Task: estimate the r²SCAN result for Mg3SnSe2Te2 (space group R3m, no. 160) ((11-20) biaxial strain, ε∥ = +2.4%, ε⊥ = 0).
Answer: hole mass (harmonic mean over directions) 0.514 m_e, energy relative to the unstrained cell 10.51 meV/atom and mean in-plane stress, positive in tension 2.550 GPa

Q: What does GGA-PBEsol give for Ca4AuO5 (space group I4/m, no. 87)?
A: The volume is 13.4 Å³ per atom.

Task: estimate the r²SCAN result for Ag2LiSbTe4 (space group I-42m).
Answer: bulk modulus 31 GPa

Task: estimate the r2SCAN+rVV10 result for Mo2O2ICl7 (space group P1, no. 1) ((100) biaxial strain, ε∥ = +1.5%, ε⊥ = 0).
Answer: mean distance to the nearest neighbour 2.129 Å, shortest distance from O to its first shell of neighbours 1.696 Å and longest distance from O to its first shell of neighbours 1.697 Å